Calculated properties

BaNi$_{2}$P$_{2}$ (I4/mmm) (external pressure of 4.5 GPa) was studied in PBEsol+DMFT, where its calculated band gap equals 0.00 eV. In experiments on BaNi2P2 (122 type, I4/mmm) at ambient pressure, the band gap is 0 eV (a metal, no gap). Within HSE06, AuCu$_{5}$Sn$_{2}$ (Amm2) is found to have a calculated band gap of 0.00 eV. Within r2SCAN, TaNb$_{2}$As$_{5}$ (Cmc2$_{1}$) is found to have a calculated band gap of 0.00 eV. Sr2LaNi (P4mm) (on the lattice of Ca2LaNi) was studied in HISS, where its calculated band gap equals 0.00 eV. Na3BiSb2Te6 (C2/m) was studied in HSE06, where its calculated band gap equals 1.24 eV. PtAg (P6$_{3}$/mmc) was studied in PBEsol, where its calculated band gap equals 0.00 eV. Cu$_{2}$SnSb (P$\bar{6}$m2) was studied in HSE06, where its calculated band gap equals 0.00 eV. Within r2SCAN+rVV10, Ba3SrN4Br2 (P1) (on the lattice of Ba3SrN4I2) is found to have a calculated band gap of 0.00 eV. TlO$_{3}$Br (R3m) was studied in r2SCAN (remark: doubtful: two programs disagree under PBEsol), where its calculated band gap equals 3.97 eV. 8H-SiC (under uniaxial strain of -3% in the [1$\bar{1}$00] direction) was studied in r2SCAN0, where its calculated band gap equals 3.19 eV. As measured, unstrained SiC (8H, P63mc) has a band gap of 2.86 eV (indirect, exciton gap). YAgS2 (C2) was studied in r2SCAN, where its calculated band gap equals 1.61 eV. Within r2SCAN, AlAs (P4$_{2}$/mnm) is found to have a calculated band gap of 1.78 eV. When AlAs (F-43m) is measured, the band gap is 2.16 eV (298 K). SrBi$_{2}$O$_{4}$ (C2/m) (+2% [001] uniaxial strain, lateral dimensions fixed) was studied in RS-DDH+SOC, where its calculated band gap equals 4.14 eV. Within vdW-DF3-opt1, Ga$_{2}$Se$_{3}$ (Cmc2$_{1}$) is found to have a calculated band gap of 0.49 eV. Experiment gives Ga2Se3 (phase not stated) a band gap of 1.9 eV. Within r2SCAN, Sn5Se3Te2 (Immm) is found to have a calculated band gap of 0.00 eV. Within HSE12, Sc$_{2}$O (Fddd) is found to have a calculated band gap of 0.00 eV.